According to PBEsol ΔSCF on r²SCAN+rVV10 geometries, a Cl atom (no bond to the surface; accepting 3 H bonds from O) of reacted HCl (split into Cl (with no bond to the surface) and H (on O)) on (3OH + H₂O)/AlN(0001) with one adsorbate on each top-layer Al (surface concentration Γ = 1.00 nm⁻²) (remark: its lab check passed, but had no case like this; the slab has an unscreened polarization field; the surface is metastable, as it has a lower form; the slab's own field lowers the top's lines by roughly 0.55 eV against the substrate's; other products may be lower) has a Cl 2p3/2 BE (vs. E_vac of the adsorbate-free surface, one-point calibration to experiment) of 202.71 eV. At the PBEsol ΔSCF on r²SCAN+rVV10 geometries level, a Cl atom (bonded to 3 Co of the surface; one of 3 alike) of reacted PCl3 (split into P (on Co) and 3 × Cl (on Co)) on clean (0001) surface of cobalt (surface concentration Γ = 1.19 nm⁻²) (remark: its lab check passed, but had no case like this; other products may be lower) shows a Cl 2p3/2 binding energy (referenced to the Fermi level, calibrated to one measured line) of 198.64 eV. According to r²SCAN ΔSCF on r²SCAN+rVV10 geometries, a Cl atom (bonded to Al; accepting an H bond from O) of intact adsorbed AlMeCl2 on a-HfO₂ with OH coverage of 6.7 nm⁻² (surface concentration Γ = 0.84 nm⁻²) (remark: its lab check passed, but had no case like this; one small patch, and a learned potential made the glass; partly dissociated, with a bond stretched by over 18%) has a Cl 2p3/2 BE (vs. E_vac of the adsorbate-free surface, one-point calibration to experiment) of 203.00 eV. At the PBEsol ΔSCF on r²SCAN+rVV10 geometries level, a Cl atom (bonded to In, and to Ti of the surface; one of 3 alike) of intact adsorbed InCl3 on clean TiN(100) slab (surface concentration Γ = 0.86 nm⁻²) (remark: its lab check passed, but had no case like this; partly dissociated, with a bond stretched by over 18%) shows a Cl 2p3/2 binding energy (referenced to the Fermi level, calibrated to one measured line) of 198.43 eV.